tetragonal Ti4FeIr [P4/mmm, No. 123] was studied in r²SCAN, where its site moments (Fe) equals 0.81 μB.
MgNiRh2B [P4/mmm] was studied in r²SCAN, where its absorption of a small sphere in water (400 to 700 nm) equals 15 μm²/μm³ and its absorption of a small sphere in water (700 to 1350 nm) equals 3.7 μm²/μm³.
orthorhombic Ti3Cu3Ga2 [Pmmm, No. 47] was studied in r²SCAN, where its colour CIELAB (L*) equals 76, its colour CIELAB (a*) equals 0.00, its colour CIELAB (b*) equals 6 and its colour CIELAB (C*) equals 6.
Within r²SCAN+rVV10, Ga4Se3S [P63mc] is found to have an energy above hull of 8 meV/atom, a cohesive energy of 3.61 eV/atom and a density of 4.78 g/cm³.
tetragonal Zr2CuSb3 [P-4m2, No. 115] was studied in r²SCAN, where its interband ε2 (3 eV) equals 15 and its interband ε2 (5 eV) equals 12.
triclinic C6H18CoHgN4S5Sb2 [P-1, No. 2] was studied in r²SCAN+rVV10, where its electron mass within layers equals 28 m_e, its electron density of states mass equals 13 m_e, its effective density of conduction states at 300 K equals 1.2e+21 per cm³, its distance to the next conduction band of its spin equals 0.12 eV, its hole mass equals 8.5 m_e and its hole mass within layers equals 9.5 m_e.
Within HSE, rhombohedral Sc8CO3N4 [R-3m, No. 166] is found to have a calculated band gap of 0.00 eV.
Within GW (G0W0 from HSE06), orthorhombic ordered Hg0.75Cd0.25S [Pmn2_1, No. 31] is found to have a calculated least direct gap of 1.14 eV, a quasiparticle weight at valence top of 0.76, a quasiparticle weight at conduction bottom of 0.80, a calculated band gap with spin-orbit coupling of 1.10 eV and a calculated least direct gap with spin-orbit coupling of 1.10 eV.
orthorhombic NaTiF4 [Pbcn, No. 60] was studied in r²SCAN+U, where its mean Bader charge (Na) equals 0.91 e, its mean Bader charge (Ti) equals 2.21 e and its mean Bader charge (F) equals -0.78 e.
monoclinic C12H8FeMoN2O4 [P2_1/m, No. 11] was studied in r²SCAN+rVV10 shifted to the HSE06 gap, where its refractive index at 589 nm (nearly perpendicular to the bc plane) equals 1.45, its refractive index at 589 nm (along b) equals 2.03 and its refractive index at 589 nm (at 8° from c) equals 2.27.
monoclinic Ni2Sn2Sb [P2_1/m, No. 11] was studied in r²SCAN, where its electrons per atom (filled shells, Sb 5s) equals 1.7, its band centre from the Fermi level (filled shells, Sb 5s) equals -9.72 eV, its electrons per atom (filled shells, Sb 5p) equals 3.3 and its band centre from the Fermi level (filled shells, Sb 5p) equals -4.06 eV.
Within r²SCAN+U+rVV10, tetragonal K2TiCl4F [P4/mmm, No. 123] is found to have a net magnetic moment of 0.00 μB per atom.